Simulation summary

| formula | space group | system | method | result |
|---|---|---|---|---|
| RuO2 | P42/mnm | - | HISS | density of states within about 0.4 eV of the Fermi energy 0.119 states/eV per atom |
| La2Y2PSbBi2 | P2/m | - | MN15-L | density of states within about 0.4 eV of the Fermi energy 0.204 states/eV per atom |
| InCo₂B₂ | Cmmm | - | LAK | density of states within about 0.4 eV of the Fermi energy 0.479 states/eV per atom |
| Sc₈Si₅C | I4̄ | - | GGA-PBEsol | density of states within about 0.4 eV of the Fermi energy 0.503 states/eV per atom |
| Ru₆WNbSi₄ | I4/mmm | at a pressure of 6 GPa | DFT-LDA | density of states within about 0.4 eV of the Fermi energy 0.489 states/eV per atom |
| WMo3 | C2/m | - | HSE03 | density of states within about 0.4 eV of the Fermi energy 0.464 states/eV per atom |
| ScPtNiIn | I-4m2 | - | HSE | density of states within about 0.4 eV of the Fermi energy 0.417 states/eV per atom; largest normal-mode wavenumber at the simulation cell's Brillouin-zone center 245.9 cm⁻¹ |
| Ni₄Co₄AsP₃ | I4mm | at a pressure of 5 GPa | r²SCAN | density of states within about 0.4 eV of the Fermi energy 0.340 states/eV per atom |
| In₂PSb | C2/m | - | DFT-LDA | density of states within about 0.4 eV of the Fermi energy 0.454 states/eV per atom |
| AlFe₂Zr₂ | C2/m | - | rev-vdW-DF2 | density of states within about 0.4 eV of the Fermi energy 0.906 states/eV per atom |
| Ta₂CO | P4/mmm | - | TPSS | density of states within about 0.4 eV of the Fermi energy 0.472 states/eV per atom |
| NbHfN₂ | P6̄m2 | superlattice with a 3 + 3 repeat | rMGGAC | density of states within about 0.4 eV of the Fermi energy 0.284 states/eV per atom |
| SrCoIn2 | Cmcm | - | r2SCAN+rVV10 | density of states within about 0.4 eV of the Fermi energy 0.857 states/eV per atom |
| rock-salt titanium nitride | - | - | GGA-PBEsol | density of states within about 0.4 eV of the Fermi energy 0.399 states/eV per atom |
| AgCd₃Ta₆ | Amm2 | - | GGA-PBEsol | density of states within about 0.4 eV of the Fermi energy 0.554 states/eV per atom |
| AlB2-type yttrium diboride | P6/mmm | - | DFT-LDA | density of states within about 0.4 eV of the Fermi energy 0.361 states/eV per atom |
| A15 AuZr₃ | - | - | HSE | density of states within about 0.4 eV of the Fermi energy 0.699 states/eV per atom; largest normal-mode wavenumber at the simulation cell's Brillouin-zone center 235.1 cm⁻¹ |
| Al₆Cu₂RhPt₃ | I4mm | +1% isotropic strain within the (001) plane | N12 | density of states within about 0.4 eV of the Fermi energy 0.351 states/eV per atom; E_strained − E_unstrained 0.880 meV/atom; average in-plane normal stress (+ tensile, − compressive) 1.639 GPa |
| CoMnRhTi₃ | I4/mmm | - | HSE | density of states within about 0.4 eV of the Fermi energy 0.324 states/eV per atom; spin polarisation near the Fermi level 44.08 %; highest spin magnetic moment among all atomic sites 1.714 Bohr magnetons |
| PdSi₂ | Fm3̄m | - | GGA-PBEsol | density of states within about 0.4 eV of the Fermi energy 0.300 states/eV per atom |
| Ta2WMoSe8 | P3m1 | - | optB88-vdW | density of states within about 0.4 eV of the Fermi energy 0.371 states/eV per atom |
| Ti3Mo3Ge2Si | P-62m | - | GGA-PBEsol | density of states within about 0.4 eV of the Fermi energy 0.780 states/eV per atom |
| VZrGe | I4/mmm | - | rev-vdW-DF2 | density of states within about 0.4 eV of the Fermi energy 0.665 states/eV per atom |
| AgTi | P4/mmm | - | r2SCAN+D3(BJ)-ATM | density of states within about 0.4 eV of the Fermi energy 1.161 states/eV per atom |
| Ga₉Mo₂Ti | Fmmm | cell parameters taken from TiMo₂Al₉ | DFT-LDA | density of states within about 0.4 eV of the Fermi energy 0.430 states/eV per atom |
| TiNb2 | I4/mmm | - | WC | density of states within about 0.4 eV of the Fermi energy 1.609 states/eV per atom |
| W₂Mo₅Nb | P4̄m2 | - | r²SCAN | density of states within about 0.4 eV of the Fermi energy 0.601 states/eV per atom; largest normal-mode wavenumber at the simulation cell's Brillouin-zone center 302.8 cm⁻¹ |
| AgPS | Pnma | at 1.5 GPa | WC | density of states within about 0.4 eV of the Fermi energy 0.073 states/eV per atom |
| PtNiRh₄La₂B₂ | I4/mmm | - | HISS | density of states within about 0.4 eV of the Fermi energy 0.120 states/eV per atom; largest normal-mode wavenumber at the simulation cell's Brillouin-zone center 612.2 cm⁻¹; excess enthalpy over a mechanical mixture of P4/mmm LaRh₂PtB and P4/mmm LaRh₂NiB -2.232 meV/atom |
| LuScIn4S8 | C2/m | - | DFT-LDA | density of states within about 0.4 eV of the Fermi energy 0.381 states/eV per atom |
| Au₄CaBaSi₄ | Cmmm | - | r²SCAN | density of states within about 0.4 eV of the Fermi energy 0.324 states/eV per atom; largest normal-mode wavenumber at the simulation cell's Brillouin-zone center 390.2 cm⁻¹; excess enthalpy over a mechanical mixture of I4/mmm CaAu₂Si₂ and I4/mmm BaAu₂Si₂ 15.45 meV/atom |
| AgCuCa₁₀ | I4/mmm | - | HSE | density of states within about 0.4 eV of the Fermi energy 0.818 states/eV per atom |